Computed values

With r2SCAN on HSE06 geometries, we obtain for Ti_B in cubic BN (charge -1, spin 1, about Td symmetry) an integrated spin density summed over all B sites of 0.31 electrons, an integrated spin density summed over all N sites of 0.27 electrons and an integrated spin density summed over all Ti sites of 1.43 electrons.
Calculations on a B_Ga-Sc_Ga pair in wurtzite GaN (charge +1, spin 1/2, about Cs symmetry) with PBEsol on HSE06 geometries yield an integrated spin density summed over all B sites of 0.00 electrons, an integrated spin density summed over all Ga sites of 0.00 electrons, an integrated spin density summed over all N sites of 1.00 electrons and an integrated spin density summed over all Sc sites of 0.00 electrons.